Computed values

| Compound | Case | Method | Remark | Result |
|---|---|---|---|---|
| low-density amorphous InGaZnO₄ (5.53 g/cm³) | Zn atom (bonded to 4 O at 1.90 to 2.06 Å), defect-free, quenched sample 2 | r2SCAN with semicore states | such values missed their lab check; a learned potential made the glass | quadrupole coupling C_Q of ⁶⁷Zn -26.5 MHz |
| non-crystalline Ga-Zn oxide of metal composition Ga:Zn = 1:5 | Zn atom (bonded to 4 O; 3.64 Å from the defect) at an O vacancy holding two H (charge 0; as two H on metals; the missing O was bonded to 2 Ga and 1 Zn; nearest metals Ga at 1.7 Å, Zn at 1.9 Å, Ga at 2.9 Å, Zn at 3.4 Å and Zn at 3.6 Å) | r2SCAN | such values missed their lab check; a learned potential made the glass; includes a lasting rearrangement of the glass | quadrupole coupling C_Q of ⁶⁷Zn -18.1 MHz; field-gradient asymmetry η 0.30 |
| amorphous In-Ga-Zn oxide (In:Ga:Zn = 2:1:1) | Zn atom (bonded to 3 O; 3.80 Å from the defect) at an O vacancy holding one H (charge +1; as H on metal; the missing O was bonded to 1 In, 1 Ga and 1 Zn; nearest metals Ga at 1.8 Å, In at 2.3 Å, Zn at 2.6 Å, Ga at 3.3 Å and Zn at 3.5 Å) | r2SCAN | such values missed their lab check; a learned potential made the glass | quadrupole coupling C_Q of ⁶⁷Zn 53.1 MHz; field-gradient asymmetry η 0.42 |
| non-crystalline In–Ga–Zn oxide with [In]:[Ga]:[Zn] = 2:1:2 | Zn atom (bonded to 4 O at 1.91 to 2.07 Å), defect-free, quenched sample 1 | r2SCAN with semicore states | such values missed their lab check; a learned potential made the glass | quadrupole coupling C_Q of ⁶⁷Zn 21.3 MHz |
| non-crystalline In–Ga–Zn oxide with [In]:[Ga]:[Zn] = 5:1:3 | Zn atom (bonded to 4 O; 2.26 Å from the defect) at interstitial H (charge -1; as a hydroxyl; nearest metals Zn at 2.3 Å, Zn at 2.6 Å, Zn at 2.6 Å, In at 2.7 Å and Ga at 3.0 Å) | r2SCAN | such values missed their lab check; a learned potential made the glass; it may ionize in a larger cell; metals trap two of the electrons, and in HSE06 such forms are almost never as stable as charge +1 | quadrupole coupling C_Q of ⁶⁷Zn -27.9 MHz; field-gradient asymmetry η 0.55 |
| non-crystalline In-Zn oxide of metal composition In:Zn = 1:1 | Zn atom (bonded to 4 O at 1.90 to 2.07 Å), defect-free, quenched sample 4 | LAK on r2SCAN geometries | such values missed their lab check; a learned potential made the glass | quadrupole coupling C_Q of ⁶⁷Zn 17.0 MHz |
| non-crystalline In–Ga–Zn oxide with [In]:[Ga]:[Zn] = 1:3:6 | Zn atom (bonded to 4 O; 3.27 Å from the defect) at interstitial H (charge +1; as a hydroxyl; nearest metals Zn at 2.5 Å, Zn at 2.7 Å, In at 2.7 Å, Zn at 2.7 Å and Ga at 2.8 Å) | HSE06 on r2SCAN geometries | such values missed their lab check; a learned potential made the glass; includes a lasting rearrangement of the glass | quadrupole coupling C_Q of ⁶⁷Zn -17.9 MHz |
| non-crystalline In–Ga–Zn oxide with [In]:[Ga]:[Zn] = 1:3:2 | Zn atom (bonded to 3 O; to 4 O without the defect; 3.90 Å from the defect) at an O vacancy holding one H (charge +1; as H on metal; the missing O was bonded to 1 In, 1 Ga and 2 Zn; nearest metals Ga at 1.8 Å, Zn at 1.9 Å, In at 2.4 Å, Zn at 2.6 Å and Ga at 3.6 Å) | LAK on r2SCAN geometries | such values missed their lab check; a learned potential made the glass | quadrupole coupling C_Q of ⁶⁷Zn 54.4 MHz |